DFT results

Within r2SCAN, Rb3LiPu2O9 [P-3m1] is found to have an average electron effective mass of 4.00 m0.
SrIn2Sn3 [C2/c] was studied in r2SCAN, where its lightness in the CIE L*a*b* color space equals 89, its a* coordinate in CIELAB color space equals 0.00, its b* value equals 0.00 and its CIE 1976 a,b chroma equals 0.00.
Within r2SCAN, Y5Ni2In [I4/mcm] is found to have an absolute value of the nuclear quadrupole coupling constant of indium of 125 MHz and a highest In NQR frequency of 20.9 MHz.
Within r2SCAN+rVV10, SrLa4Y3Se8 [R-3m] is found to have a wavelength of the dip in reflectivity of 420 nm and a dip reflectance of 6 %.
Within r2SCAN shifted to the HSE06 gap, Cs3RbTc2O8 [C2/m] is found to have a theoretical absorption onset energy minus bandgap of 0.08 eV, an energy at which direct absorption first reaches 10 per micrometre of 5.34 eV, a linear absorption coefficient (direct transitions, 589 nm) of 0.016 per μm and a limiting efficiency of a 0.5-micrometre-thick solar cell based on the direct absorption spectrum of 13.6 %.
Hf2TiInC [P4/mmm] was studied in r2SCAN, where its ρλ product along the least favorable axis equals 19.3 ×10⁻¹⁶ Ω m².
Bi6MgO4(AsO4)4 [P-1] was studied in r2SCAN, where its density of states effective mass for electrons equals 2.2 m0, its electron effective density of states (Nc) at 300 K equals 8e+19 per cm³, its E_CB2 − E_CB1 equals 0.10 eV, its hole effective mass mp* equals 5.0 m0, its valence-band density-of-states effective mass equals 6.7 m0 and its valence-band effective DOS at 300 K equals 4.4e+20 per cm³.
orthorhombic iron tetraboride was studied in r2SCAN, where its magnetic moment at the Fe site equals 0.13 μB.
LaTiSbO6 [Pna21] was studied in r2SCAN, where its principal component of the electric field gradient at the lanthanum site equals 17.1 ×10²¹ V/m², its η of the EFG at La equals 0.38, its absolute value of the nuclear quadrupole coupling constant of lanthanum equals 85.0 MHz, its highest La NQR frequency equals 17.9 MHz, its principal component of the electric field gradient at the titanium site equals 2.01 ×10²¹ V/m² and its η of the EFG at Ti equals 0.98.
MgIn2Bi2 [Cm] was studied in r2SCAN+rVV10, where its density of states at the Fermi level with spin-orbit coupling equals 0.25 per eV per atom.
Within r2SCAN, Bi3MnS6 [P21/m] is found to have a number of 6s electrons per bismuth atom in filled states of 1.9, a mean energy of the filled bismuth 6s states measured from the valence band edge of -10.27 eV, a number of 6p electrons per bismuth atom in filled states of 2.2, a number of 3d electrons per manganese atom in filled states of 5.2, a mean energy of the filled manganese 3d states measured from the valence band edge of -3.04 eV and a number of 3p electrons per sulfur atom in filled states of 4.7.
C13H11ClCuN3 [Cmc21] was studied in r2SCAN+rVV10, where its number of 3d electrons per copper atom in filled states equals 9.7, its mean energy of the filled copper 3d states measured from the valence band edge equals -0.91 eV, its number of 2p electrons per carbon atom in filled states equals 2.6, its mean energy of the filled carbon 2p states measured from the valence band edge equals -5.71 eV, its number of 2p electrons per nitrogen atom in filled states equals 3.8 and its mean energy of the filled nitrogen 2p states measured from the valence band edge equals -5.87 eV.